DFT results

Q: What does PBEsol+D3(BJ) give for NaAgS (space group P6_3/mmc) (remark: doubtful: it relaxed to a cell whose proportions differ from the given one's by over 8%)?
A: The m_h* (harmonic average over directions) is 0.107 m0.

Q: What does GGA-PBEsol give for zinc silicate (Zn2SiO4) (space group I-42m)?
A: The m_h* (harmonic average over directions) is 1.750 m0, the G_VRH is 35.58 GPa, the E_Hill is 96.15 GPa, the elastic stiffness constant C11 is 138.5 GPa and the elastic stiffness constant C12 is 87.47 GPa.

Q: What does r²SCAN give for Li2BeSi (space group F-43m)?
A: The m_h* (harmonic average over directions) is 0.111 m0.

Q: What does GGA-PBEsol give for PNSe (space group I2_12_12_1)?
A: The m_h* (harmonic average over directions) is 0.861 m0, the G_VRH is 26.01 GPa, the E_Hill is 60.17 GPa, the Poisson's ratio from the Hill-averaged bulk and shear moduli is 0.157 and the longitudinal sound speed in the polycrystalline material is 4.238 km s⁻¹.

Q: What does GGA-PBEsol give for ordered Cd0.875Zn0.125Te (space group P3m1)?
A: The m_h* (harmonic average over directions) is 0.175 m0, the G_VRH is 14.34 GPa, the E_Hill is 38.61 GPa, the elastic stiffness constant C11 is 61.24 GPa and the elastic stiffness constant C12 is 33.80 GPa.

Task: estimate the r2SCAN+D3(BJ) result for calcium zirconate (CaZrO3) (space group Cmcm).
Answer: m_h* (harmonic average over directions) 0.990 m0

Task: estimate the PBEsol+D3(BJ) result for magnesium metasilicate (MgSiO3) (space group Pmma).
Answer: m_h* (harmonic average over directions) 1.998 m0

Task: estimate the r2SCAN+rVV10 result for La2ScAlO6 (space group R-3) (remark: doubtful).
Answer: m_h* (harmonic average over directions) 1.059 m0